{"formula": "a-La₀.₆Ga₀.₄O₁.₅", "xc": "r²SCAN+rVV10", "remark": "a learned potential made the glass", "electronic dielectric constant": 3.97, "total static dielectric constant": 20.8}
{"formula": "a-Ti–O (33.3 at.% Ti and 66.7 at.% O)", "case": "Ir atom occupying a Ti site", "xc": "HSE06", "remark": "this method failed its lab check; a learned potential made the glass", "SD of the (+1/0) level above EV over sites [eV]": 0.17, "SD of the (0/-1) level above EV over sites [eV]": 0.16, "SD of the (-1/-2) level above EV over sites [eV]": 0.39, "SD of the (-2/-3) level above EV over sites [eV]": 0.24, "SD of the (-1/-3) level above EV over sites [eV]": 0.29}
{"formula": "a-Si₀.₇₉Ti₀.₂₁O₂", "xc": "r²SCAN with HSE06's shift", "remark": "a learned potential made the glass", "calculated Tauc gap [eV]": 4.937, "refractive index (633 nm)": 1.582}
{"formula": "a-Sn₀.₆₈Zn₀.₂₃Hf₀.₀₉O₁.₇₇", "xc": "r²SCAN+rVV10", "remark": "a learned potential made the glass", "harmonic specific heat at 500 K [J g⁻¹ K⁻¹]": 0.442, "harmonic specific heat at 600 K [J g⁻¹ K⁻¹]": 0.456}